Computed values

At the r2SCAN+rVV10 level, the (0001) surface of CsSc3Te4 (P-3m1) shows a surface formation energy of 0.44 J m⁻².
According to r2SCAN+U+rVV10, the (110) surface plane of CuS2O7 (No. 15) has a surface formation energy of 0.23 J m⁻².